{"compound": "amorphous InGaZnO4 (cooled at 270 K/ps)", "system": "O atom (of a hydroxyl; neighbours Zn at 1.99 Å (which has 4 O), In at 2.17 Å (6 O), In at 2.45 Å (6 O); H at 1.006 Å; 1.01 Å from the defect) at interstitial H (charge -1; as a hydroxyl; nearest metals Ga at 2.5 Å, Zn at 2.6 Å, Zn at 2.7 Å, In at 2.7 Å and Zn at 2.8 Å)", "method": "r2SCAN", "remark": "such values missed their lab check; a learned potential made the glass; it may ionize in a larger cell; metals trap two of the electrons, and in HSE06 such forms are almost never as stable as charge +1; includes a lasting rearrangement of the glass", "¹⁷O quadrupole coupling constant (C_Q) [MHz]": -3.89, "η (EFG)": 0.52}
{"compound": "a free-standing (101) film of 6 cation layers cut from tetragonal (P42/nmc) HfO2", "system": "indexed on a 3.6 × 3.6 × 5.2 Å cell, bare, doped with 2 Nd for Hf and 1 O vacancy per 45 Å² cell, dopants in the second cation layer", "method": "r2SCAN on r2SCAN+rVV10 geometries", "remark": "the same calculation in r2SCAN+rVV10 missed its lab check; the doped film is only metastable; includes the doped film's leaving its phase with the dopants in the middle", "segregation energy from the film's middle (negative if favorable) [eV per Nd]": 0.143}
{"compound": "reaction 3/2 [RhCl(CO)2]2(g) + 11 SiH3Cl(g) → Rh3Si4(s) + 7 SiCl2(g) + 6 CO(g) + 33/2 H2(g)", "method": "optB88-vdW//rev-vdW-DF2", "remark": "this method missed its lab check, putting depositions too far uphill", "ZPE-uncorrected reaction energy (electronic energies only) [eV]": 6.75, "Gibbs reaction energy at 200 °C, all gases at 1 bar each [eV]": -4.57, "Gibbs reaction energy at 300 °C, all gases at 1 bar each [eV]": -6.67, "Gibbs reaction energy at 400 °C, all gases at 1 bar each [eV]": -8.78}
{"compound": "bare Rh(100) following oxygen adsorption, 3.5 × 10¹⁴ cm⁻² O added", "system": "1.15 nm² supercell", "method": "r2SCAN+rVV10", "remark": "its electronic state is in doubt", "Q_Bader (mean) of added O bound to 4 Rh [e]": -0.86, "mean length of the O-Rh bonds formed by added O with Rh coordination number 4 [Å]": 2.124}